First-principles data

We ran r2SCAN+rVV10 on NaLi₁₀Ca₄NbSi₄S₂₀ in C2 and found that its bulk modulus is 44 GPa.
We ran r²SCAN on W₅ReSi₁₂ in P2/m and found that its bulk modulus is 235 GPa.
When Sc₄Hf₂C₄NBr in P3̄m1 is calculated with r²SCAN, the bulk modulus is 148 GPa.
When Sr2LaAlO5 in Ima2 is calculated with r²SCAN, the bulk modulus is 108 GPa.
When moganite (SiO₂) in C2/c is calculated with r2SCAN+rVV10, the bulk modulus is 33 GPa. Experiment gives SiO2 (amorphous, fused silica) a bulk modulus of 36.6 GPa.
We ran r²SCAN on Ho₁₄Si₃As₁₃ in P3̄m1 and found that its bulk modulus is 84 GPa.
When hexagonal MgB₂ is calculated with PBEsol, the bulk modulus is 152 GPa. Experiment gives it a bulk modulus of 151 GPa.
When Bi₅As₁₁O₂₃ in P1 is calculated with r2SCAN+rVV10, the bulk modulus is 29 GPa.
We ran r²SCAN on Zr₄Mn₃Fe₃Co₂ in Amm2 and found that its bulk modulus is 129 GPa.
We ran r2SCAN+U on V₃(PO₄)₂ in Cmc2₁ and found that its bulk modulus is 101 GPa.
We ran r²SCAN on Pt₂Zr₅N₄ in P3̄m1 and found that its bulk modulus is 220 GPa.
We ran r²SCAN on Mg₂Be₃(PO₄)₃(OH)·6H₂O in P6₃ and found that its bulk modulus is 61 GPa.